[PBEsol] KAgReBr5Cl (space group P1): average electron effective mass = 1.18 m0
[r2SCAN+rVV10] HfTiSnS6 (space group Cm): average electron effective mass = 0.69 m0
[PBEsol] cubic CrLaF6 (space group Fm-3m, no. 225) (remark: doubtful): average electron effective mass = 1.76 m0
[PBEsol] monoclinic Y4N2STeSe (space group Cm, no. 8): average electron effective mass = 0.57 m0
[mBEEF] rhombohedral ZrBi3Ag3S8 (space group R-3m, no. 166): average electron effective mass = 0.28 m0
[r2SCAN] rhombohedral WMoBa6O12 (space group R-3, no. 148): average electron effective mass = 1.62 m0
[LDA] rhombohedral SnMgSi2O6 (space group R3, no. 146), atomically thin sheet, 3 monolayers: average electron effective mass = 1.28 m0
[SCAN+rVV10] monoclinic CdNaRbO2 (space group C2/c, no. 15): average electron effective mass = 0.33 m0